Simulation summary

With r²SCAN, we obtain for ZnO in P63mc (wurtzite structure) a length of lattice vector a of 3.240 angstrom and a c-axis lattice parameter of 5.217 angstrom.